Computed values

r2SCAN predicts that LiCrN₂ (Pna2₁, No. 33) has a magnitude of e²qQ/h at the Cr site of 5.43 MHz and a highest pure quadrupole resonance frequency of chromium of 2.81 MHz.
r2SCAN predicts that Mg3RhGa2 (Immm) has a DOS(EF) of 0.44 per eV per atom.